Computed values

Calculations on a Cl atom (bonded to Hf, and to Si of the surface) of intact adsorbed HfCl4 on clean Si(111) 2×2, adatom/rest-atom reconstructed (adsorbed at an areal density of 0.65/nm²) with HSE06 ΔSCF on r2SCAN+rVV10 geometries (remark: its lab check passed, but had no case like this; the real surface's full reconstruction is left out; partly dissociated, with a bond stretched by over 18%; at best metastable, as a reacted form is lower) yield a Cl 2p3/2 binding energy (referenced to the vacuum level of the adsorbate-free surface, calibrated to one measured line) of 204.12 eV.